DFT results

1. AlSb in F-43m: SCAN calculated smallest direct gap 1.80 eV [experiment: smallest direct gap 2.3 eV (zincblende, 0 K, at zone centre)]
2. Cs5P5Se12 in P-4, no. 81: HSEsol calculated band gap 2.25 eV [experiment: optical gap 2.17 eV (approximate absorption edge)]